Simulation summary

crystal  case  method  remark  result
perovskite superlattice with SrTiO$_{3}$ and SrSnO$_{3}$ layered parallel to the (001) plane  1 and 1 cation planes in turn, stress-free, space group P1, pseudocubic axes a ≤ b, single domain at 0 K and fixed strain  r2SCAN+rVV10 with PBEsol's Born charges and ε∞  this method missed its lab check; functionals disagree on how polar it is; the cell is polar, so this may be a frozen ferroelectric's response; its symmetry isn't settled; omits the quantum motion that keeps real SrTiO3 non-polar  orientationally averaged static dielectric constant 70.1; static dielectric constant perpendicular to the layers 26.8; static relative permittivity along the a axis 83.9; ε$_{b}$(0) 99.5; static k value in the c direction 26.8
HfO$_{2}$ in the tetragonal P42/nmc structure with Y replacing 6.25% of the cations, charge-balanced by vacancies on 1.56% of the O sites  film constrained in plane to the (111) net of the polar phase, biaxially strained by +1%, own lowest-energy orientation, alloy modeled by one Hf$_{30}$Y$_{2}$O$_{63}$ SQS  r2SCAN+rVV10  this method missed its lab check; the tetragonal cell is distorted, and is tetragonal only on average  direction-averaged clamped-strain static permittivity 49.4; clamped static out-of-plane κ for a fourfold axis about 55° to the film normal 30.5; lowest principal clamped static permittivity ε^S 19.0; intermediate principal clamped static permittivity ε^S 36.9; largest principal low-frequency dielectric constant, clamped (fixed strain) 92.2
Hf$_{0.5}$Zr$_{0.5}$O$_{2}$ in the tetragonal P42/nmc structure with Al replacing 6.25% of the cations, charge-balanced by vacancies on 1.56% of the O sites  film constrained in plane to the (111) net of the polar phase, biaxially strained by 0%, own lowest-energy orientation, alloy modeled by one Hf$_{15}$Zr$_{15}$Al$_{2}$O$_{63}$ SQS  DFT (LDA)  the same calculation in r2SCAN+rVV10 missed its lab check; the tetragonal cell is distorted, and is tetragonal only on average; functionals disagree widely  direction-averaged clamped-strain static permittivity 48.5; clamped static out-of-plane κ for a fourfold axis about 55° to the film normal 33.9; lowest principal clamped static permittivity ε^S 19.7; intermediate principal clamped static permittivity ε^S 38.7; largest principal low-frequency dielectric constant, clamped (fixed strain) 87.0
polar orthorhombic (Pca21) HfO$_{2}$  (011) epitaxial film, in-plane biaxial strain +2%  r2SCAN+rVV10  not checked against measurements  direction-averaged clamped-strain static permittivity 23.1; static relative permittivity ε$_{r}$ along the film normal at constant strain 23.3; tr(ε$_{∞}$)/3 4.72; static k value along the long a-axis at fixed strain 20.2; constant-strain static dielectric constant, b-axis component 24.8; low-frequency dielectric constant along [001], the polar axis, at constant strain 24.4
rutile TiO2 with 1 B for Ti and 1 F for O in 8 formula units  lowest arrangement found, stress-free, space group P1, the ideal rutile cell's axes a ≤ b, single domain at 0 K and fixed strain  DFT (LDA)  the same calculation in r2SCAN+rVV10 missed its lab check; the cell is polar, so this may be a frozen ferroelectric's response; undoped rutile TiO2 comes out much too soft  orientationally averaged static dielectric constant 70.3; static relative permittivity along the a axis 70.2; ε$_{b}$(0) 73.9; static k value in the c direction 66.7
tetragonal polymorph of HfO$_{2}$ (P42/nmc) with 6.25% of its cation sites taken by Al and 6.25% by Ta  film constrained in plane to the (001) net of the polar phase, biaxially strained by 0%, own lowest-energy orientation, alloy modeled by one Hf$_{28}$Al$_{2}$Ta$_{2}$O$_{64}$ SQS  DFT (LDA)  the same calculation in r2SCAN+rVV10 missed its lab check; the tetragonal cell is distorted, and is tetragonal only on average  direction-averaged clamped-strain static permittivity 26.7; strain-clamped static relative permittivity normal to the film, fourfold axis perpendicular to the film normal 34.6; lowest principal clamped static permittivity ε^S 17.0; intermediate principal clamped static permittivity ε^S 28.3; largest principal low-frequency dielectric constant, clamped (fixed strain) 34.6
perovskite CaTiO$_{3}$ with 1 Ca substituting for Ti and 1 O vacancy per 8 formula units  0 K clamped monodomain response, lowest-energy atomic arrangement found, zero-stress geometry in P1, axes a$_{pc}$ ≤ b$_{pc}$ ≤ c$_{pc}$  r2SCAN+rVV10 with PBEsol's Born charges and ε∞  this method missed its lab check; the cell is polar, so this may be a frozen ferroelectric's response; r2SCAN+rVV10 overestimates undoped CaTiO3's permittivity  orientationally averaged static dielectric constant 84.0; static relative permittivity along the a axis 128; ε$_{b}$(0) 45.2; static k value in the c direction 78.4
HfO$_{2}$ (Pca2₁) doped with Ce at 6.25% of the cation sublattice  (001)-oriented film at -2% biaxial strain, single Hf$_{30}$Ce$_{2}$O$_{64}$ special quasirandom structure  DFT (LDA)  not checked against measurements  direction-averaged clamped-strain static permittivity 21.1; static relative permittivity ε$_{r}$ along the film normal at constant strain 22.0; tr(ε$_{∞}$)/3 5.35; static k value along the long a-axis at fixed strain 18.7; constant-strain static dielectric constant, b-axis component 22.6; low-frequency dielectric constant along [001], the polar axis, at constant strain 22.0
tetragonal (P42/nmc) ZrO2  clamped to the polar phase's (001) plane at -3% biaxial strain, in its own lowest orientation  DFT-r2SCAN  the same calculation in r2SCAN+rVV10 missed its lab check  direction-averaged clamped-strain static permittivity 44.0; static ε$_{r}$ normal to the film (constant strain, C$_{4}$ axis along the film normal) 17.6; lowest principal clamped static permittivity ε^S 17.6; intermediate principal clamped static permittivity ε^S 50.6; largest principal low-frequency dielectric constant, clamped (fixed strain) 63.8
La,Si-codoped polar orthorhombic (Pca2_1) HfO$_{2}$ with La on 6.25% and Si on 3.12% of the cation sites and compensating vacancies on 1.56% of the O sites  0 GPa, Hf$_{29}$La$_{2}$SiO$_{63}$ quasirandom supercell, single configuration  DFT-r2SCAN  a more distorted form of the stress-free polar phase is lower  direction-averaged clamped-strain static permittivity 23.1; static k value along the long a-axis at fixed strain 19.6; constant-strain static dielectric constant, b-axis component 25.6; low-frequency dielectric constant along [001], the polar axis, at constant strain 24.2
rutile-phase TiO$_{2}$ containing 2 Sc in place of Ti and 1 vacant O site per 8 formula units  (101) film with in-plane lattice fixed to IrO$_{2}$, most favorable arrangement found, P1 symmetry, in the ideal rutile frame, one domain, fixed-cell response at 0 K  r2SCAN+rVV10 with PBEsol's Born charges and ε∞  this method missed its lab check; undoped rutile TiO2 comes out much too soft  orientationally averaged static dielectric constant 36.9; total (electronic + ionic) out-of-plane dielectric constant 42.0; static relative permittivity along the a axis 36.6; ε$_{b}$(0) 34.1; static k value in the c direction 39.9
polar orthorhombic (Pca21) Hf0.5Zr0.5O2 with uncompensated vacancies on 3.12% of the O sites  (001) film at 0% biaxial strain, one quasi-random Hf16Zr16O62 cell  DFT-r2SCAN  not checked against measurements  direction-averaged clamped-strain static permittivity 23.5; static relative permittivity ε$_{r}$ along the film normal at constant strain 24.3; tr(ε$_{∞}$)/3 5.27; static k value along the long a-axis at fixed strain 20.8; constant-strain static dielectric constant, b-axis component 25.5; low-frequency dielectric constant along [001], the polar axis, at constant strain 24.3
ZrO$_{2}$ in the tetragonal P42/nmc structure with Sc replacing 6.25% of the cations, charge-balanced by vacancies on 1.56% of the O sites  film constrained in plane to the (111) net of the polar phase, biaxially strained by 0%, own lowest-energy orientation, alloy modeled by one Zr$_{30}$Sc$_{2}$O$_{63}$ SQS  DFT-PBEsol  the same calculation in r2SCAN+rVV10 missed its lab check  direction-averaged clamped-strain static permittivity 47.5; clamped static out-of-plane κ for a fourfold axis about 55° to the film normal 46.0; lowest principal clamped static permittivity ε^S 20.8; intermediate principal clamped static permittivity ε^S 60.8; largest principal low-frequency dielectric constant, clamped (fixed strain) 61.1
Be-doped m-ZrO$_{2}$ (P21/c), 3.12 cat% Be, with 1.56% compensating O vacancies  film constrained in plane to the (001) net of the polar phase, biaxially strained by 0%, own lowest-energy orientation, alloy modeled by one Zr$_{31}$BeO$_{63}$ SQS  DFT (LDA)  not checked against measurements  direction-averaged clamped-strain static permittivity 19.2; zero-frequency out-of-plane permittivity, strain-clamped, with the long axis along the film normal and an in-plane twofold axis 16.0; tr(ε$_{∞}$)/3 5.22; lowest principal clamped static permittivity ε^S 15.8; intermediate principal clamped static permittivity ε^S 20.6; largest principal low-frequency dielectric constant, clamped (fixed strain) 21.2
tetragonal (P42/nmc) HfO2 with Gd on 6.25% of the cation sites and compensating vacancies on 1.56% of the O sites  clamped to the polar phase's (001) plane at +1% biaxial strain, in its own lowest orientation, one quasi-random Hf30Gd2O63 cell  DFT-r2SCAN  the same calculation in r2SCAN+rVV10 missed its lab check; the tetragonal cell is distorted, and is tetragonal only on average  direction-averaged clamped-strain static permittivity 17.3; strain-clamped static relative permittivity normal to the film, fourfold axis perpendicular to the film normal 19.6; lowest principal clamped static permittivity ε^S 13.5; intermediate principal clamped static permittivity ε^S 18.1; largest principal low-frequency dielectric constant, clamped (fixed strain) 20.2
Gd,Ti-codoped polar orthorhombic (Pca2_1) Hf$_{0.5}$Zr$_{0.5}$O$_{2}$ with Gd on 12.5% and Ti on 6.25% of the cation sites and compensating vacancies on 3.12% of the O sites  0 GPa, Hf$_{13}$Zr$_{13}$Gd$_{4}$Ti$_{2}$O$_{62}$ quasirandom supercell, single configuration  DFT-PBEsol  the polar phase is strongly distorted  direction-averaged clamped-strain static permittivity 26.2; static k value along the long a-axis at fixed strain 22.5; constant-strain static dielectric constant, b-axis component 27.6; low-frequency dielectric constant along [001], the polar axis, at constant strain 28.5
Nd-doped m-HfO$_{2}$ (P21/c), 6.25 cat% Nd, with 1.56% compensating O vacancies  film constrained in plane to the (001) net of the polar phase, biaxially strained by -2%, own lowest-energy orientation, alloy modeled by one Hf$_{30}$Nd$_{2}$O$_{63}$ SQS  DFT-r2SCAN  not checked against measurements  direction-averaged clamped-strain static permittivity 17.4; zero-frequency out-of-plane permittivity, strain-clamped, with the long axis along the film normal and an in-plane twofold axis 15.2; tr(ε$_{∞}$)/3 4.57; lowest principal clamped static permittivity ε^S 14.9; intermediate principal clamped static permittivity ε^S 18.2; largest principal low-frequency dielectric constant, clamped (fixed strain) 19.1
tetragonal polymorph of Hf$_{0.5}$Zr$_{0.5}$O$_{2}$ (P42/nmc) with 3.12% of its cation sites taken by Ga and 3.12% by Ta  0 GPa, Hf$_{15}$Zr$_{15}$GaTaO$_{64}$ quasirandom supercell, single configuration  DFT (LDA)  the same calculation in r2SCAN+rVV10 missed its lab check  direction-averaged clamped-strain static permittivity 54.6; lowest principal clamped static permittivity ε^S 19.5; intermediate principal clamped static permittivity ε^S 63.7; largest principal low-frequency dielectric constant, clamped (fixed strain) 80.6
La-doped m-HfO$_{2}$ (space group P21/c), 6.25 cat.% La, with 1.56% compensating and 1.56% uncompensated vacancies on the O sites  0 GPa, Hf$_{30}$La$_{2}$O$_{62}$ quasirandom supercell, single configuration  DFT-r2SCAN  not checked against measurements  direction-averaged clamped-strain static permittivity 18.8; tr(ε$_{∞}$)/3 4.82; lowest principal clamped static permittivity ε^S 15.8; intermediate principal clamped static permittivity ε^S 19.5; largest principal low-frequency dielectric constant, clamped (fixed strain) 21.2
Pca2₁ ZrO$_{2}$ with Ca on 6.25% and W on 6.25% of the cation sites  0 GPa, Zr$_{28}$Ca$_{2}$W$_{2}$O$_{64}$ quasirandom supercell, single configuration  DFT-r2SCAN  -  direction-averaged clamped-strain static permittivity 27.9; static k value along the long a-axis at fixed strain 22.7; constant-strain static dielectric constant, b-axis component 30.3; low-frequency dielectric constant along [001], the polar axis, at constant strain 30.9
tetragonal polymorph of HfO$_{2}$ (P42/nmc) with 12.5% of its cation sites taken by La and 6.25% by W  0 GPa, Hf$_{26}$La$_{4}$W$_{2}$O$_{64}$ quasirandom supercell, single configuration  DFT (LDA)  the same calculation in r2SCAN+rVV10 missed its lab check; the tetragonal cell is distorted, and is tetragonal only on average  direction-averaged clamped-strain static permittivity 35.9; lowest principal clamped static permittivity ε^S 23.9; intermediate principal clamped static permittivity ε^S 37.7; largest principal low-frequency dielectric constant, clamped (fixed strain) 46.0
Hf$_{0.5}$Zr$_{0.5}$O$_{2}$ with the monoclinic P21/c structure and dual cation substitution by Mg (3.12%) and W (3.12%)  0 GPa, Hf$_{15}$Zr$_{15}$MgWO$_{64}$ quasirandom supercell, single configuration  DFT-HSE06  -  direction-averaged clamped-strain static permittivity 18.6; lowest principal clamped static permittivity ε^S 15.5; intermediate principal clamped static permittivity ε^S 19.3; largest principal low-frequency dielectric constant, clamped (fixed strain) 21.1
Co-doped m-Hf$_{0.5}$Zr$_{0.5}$O$_{2}$ (P21/c), 3.12 cat% Co, with 1.56% compensating O vacancies  0 GPa, Zr$_{16}$Hf$_{15}$CoO$_{63}$ quasirandom supercell, single configuration  DFT (LDA)  the gap is narrow, which makes responses unsure  direction-averaged clamped-strain static permittivity 18.3; lowest principal clamped static permittivity ε^S 15.1; intermediate principal clamped static permittivity ε^S 19.2; largest principal low-frequency dielectric constant, clamped (fixed strain) 20.6
anatase TiO$_{2}$ supercell of 8 formula units with 1 Gd and 1 Ta substituting for Ti  stress-free P1 cell, most stable atomic arrangement found, axes from the ideal anatase lattice (a ≤ b), evaluated for a single domain at 0 K with strain clamped  DFT (LDA)  the same calculation in r2SCAN+rVV10 missed its lab check; the cell is polar, so this may be a frozen ferroelectric's response  orientationally averaged static dielectric constant 53.0; static relative permittivity along the a axis 45.5; ε$_{b}$(0) 91.3; static k value in the c direction 22.1
vacancy-compensated Ba-doped Pca2₁ Hf$_{0.5}$Zr$_{0.5}$O$_{2}$, Ba on 3.12% of cation sites and vacancies on 1.56% of O sites  (111)-oriented film at +1% biaxial strain, single Zr$_{16}$Hf$_{15}$BaO$_{63}$ special quasirandom structure  DFT-PBEsol  not checked against measurements  direction-averaged clamped-strain static permittivity 25.7; static relative permittivity ε$_{r}$ along the film normal at constant strain 24.8; tr(ε$_{∞}$)/3 5.30; static k value along the long a-axis at fixed strain 22.5; constant-strain static dielectric constant, b-axis component 27.6; low-frequency dielectric constant along [001], the polar axis, at constant strain 26.9
polar orthorhombic (Pca21) ZrO2 with N on 3.12% of the anion sites and compensating vacancies on 1.56% of the O sites  stress-free, Zr32O61N2 cell  r2SCAN+rVV10  -  direction-averaged clamped-strain static permittivity 25.0; static k value along the long a-axis at fixed strain 21.5; constant-strain static dielectric constant, b-axis component 26.0; low-frequency dielectric constant along [001], the polar axis, at constant strain 27.4
Sr$_{2}$TiO$_{4}$ in the Ruddlesden-Popper structure with lanthanum on strontium sites and scandium on titanium sites (2 La and 2 Sc in 4 formula units)  lowest arrangement found, stress-free, space group Pc, the ideal Ruddlesden-Popper cell's axes a ≤ b, single domain at 0 K and fixed strain  DFT-PBEsol  the same calculation in r2SCAN+rVV10 missed its lab check  orientationally averaged static dielectric constant 26.8; static relative permittivity along the a axis 30.0; ε$_{b}$(0) 30.0; static k value in the c direction 20.3
HfO$_{2}$ with the monoclinic P21/c structure and dual cation substitution by Sc (12.5%) and Nb (12.5%)  0 GPa, Hf$_{24}$Sc$_{4}$Nb$_{4}$O$_{64}$ quasirandom supercell, single configuration  DFT-HSE06  -  direction-averaged clamped-strain static permittivity 18.7; lowest principal clamped static permittivity ε^S 15.4; intermediate principal clamped static permittivity ε^S 19.4; largest principal low-frequency dielectric constant, clamped (fixed strain) 21.4
perovskite SrTiO$_{3}$ with 4 Sr replaced by Ba in a supercell of 8 formula units  one quasi-random cell, (001) film clamped to the lattice of SrVO3, space group P42mc, pseudocubic axes a ≤ b, single domain at 0 K and fixed strain  DFT-PBEsol  the same calculation in r2SCAN+rVV10 missed its lab check; for one orientation of the dopants; the cell is polar, so this may be a frozen ferroelectric's response; omits the quantum motion that keeps real SrTiO3 non-polar  orientationally averaged static dielectric constant 43.0; total (electronic + ionic) out-of-plane dielectric constant 20.9; static relative permittivity along the a axis 54.0; ε$_{b}$(0) 54.0; static k value in the c direction 20.9
Ruddlesden-Popper form of Ba$_{2}$ZrO$_{4}$  monodomain P42/ncm phase under (001) epitaxial strain of +2%, referred to ideal Ruddlesden-Popper axes a ≤ b, fixed-strain response at 0 K  r2SCAN+rVV10 with PBEsol's Born charges and ε∞  not checked against measurements  orientationally averaged static dielectric constant 50.4; total (electronic + ionic) out-of-plane dielectric constant 18.2; static relative permittivity along the a axis 66.5; ε$_{b}$(0) 66.5; static k value in the c direction 18.2
Al-doped m-HfO$_{2}$ (P21/c), 12.5 cat% Al, with 3.12% compensating O vacancies  0 GPa, Hf$_{28}$Al$_{4}$O$_{62}$ quasirandom supercell, single configuration  DFT-HSE06  -  direction-averaged clamped-strain static permittivity 17.3; lowest principal clamped static permittivity ε^S 14.3; intermediate principal clamped static permittivity ε^S 18.5; largest principal low-frequency dielectric constant, clamped (fixed strain) 19.2
HfO$_{2}$ with the monoclinic P21/c structure and dual cation substitution by Al (3.12%) and V (3.12%)  0 GPa, Hf$_{30}$AlVO$_{64}$ quasirandom supercell, single configuration  DFT-HSE06  -  direction-averaged clamped-strain static permittivity 18.3; lowest principal clamped static permittivity ε^S 15.1; intermediate principal clamped static permittivity ε^S 18.9; largest principal low-frequency dielectric constant, clamped (fixed strain) 20.9